Computed values

[HSE06 (relaxed in HSE06)] amorphous indium gallium zinc oxide (In:Ga:Zn = 2:1:1 in atomic ratio) with interstitial chlorine, at a site where it rests at charge -1 as a chloride ion, with Cl bonded to Zn at 2.30 Å, In at 2.74 Å, In at 2.85 Å, Fermi level at the conduction band minimum, against ½Cl2 (remark: a learned potential made the glass; not checked against measurements; one site in one model; includes a lasting rearrangement of the glass): formation energy in charge state -1 = -1.39 eV
[optB88-vdW//rev-vdW-DF2] adsorbed C2H5 on Mo(110) with preadsorbed C6H6 at 1.7 per nm², 1.75 nm² cell (remark: the same calculation in rev-vdW-DF2 missed its lab check on clean surfaces): formation energy (reference species: CH4(g), H2(g)) = 0.62 eV
[RPBE//rev-vdW-DF2] Hf(HBr)(NH2)Br2 adsorbed on the Hf/N termination of HfN(100) (remark: the same calculation in rev-vdW-DF2 missed its lab check; a structure isn't fully relaxed; a bond is so stretched that an adsorbate may be little more than its pieces; some starts fell apart, so it may be short-lived): formation energy referenced to solid Hf and gas-phase HBr, NH3 and H2 = -4.91 eV
[HISS] interstitial O near the interface of SiO2 on Si(001), 1.3 Å into the Si from interface 1, bonded to 2 Si at charge 0, Fermi level at the VBM of Si, against O2 molecules (remark: one site in one model; the defect moves or rebonds away from this site; not checked against measurements): defect formation energy in charge state 0 = -4.36 eV
[RPBE//rev-vdW-DF2] SiHI2(ads) on Si-terminated t-WSi2(112) (F precoverage = 14.5 nm⁻²), 1.24 nm² cell (remark: the same calculation in rev-vdW-DF2 missed its lab check on clean surfaces; the surface itself rearranges; the layer rearranges into a higher form than its reference, and a lower one may exist; the layer has a lower arrangement that the search missed; may include a further rebuilding of the surface): E_form (ref. HI(g), SiH4(g), H2(g)) = -0.25 eV
[RPBE//rev-vdW-DF2] CH3O adsorbed on Ir(111) precovered with 1.9 (MeCp) per nm², 1.61 nm² cell (remark: the same calculation in rev-vdW-DF2 missed its lab check on clean surfaces): E_form (ref. CH4(g), H2O(g), H2(g)) = 2.17 eV
[optB88-vdW//rev-vdW-DF2] SiH3SiH2 adsorbed on Ni/Si-terminated NiSi(111) precovered with 1.7 CH2CHCH2 per nm², 1.16 nm² cell (remark: the same calculation in rev-vdW-DF2 missed its lab check on clean surfaces): formation energy (reference species: SiH4(g), H2(g)) = -0.93 eV, change in adsorption energy relative to the clean surface (positive = weaker binding) = 0.08 eV
[optB88-vdW//rev-vdW-DF2] CH3CHI on I-precovered Ru(0001) (4.9 I/nm²), 1.02 nm² cell (remark: the same calculation in rev-vdW-DF2 missed its lab check on clean surfaces): E_form (ref. CH4(g), HI(g), H2(g)) = 1.17 eV, change in adsorption energy relative to the clean surface (positive = weaker binding) = -0.83 eV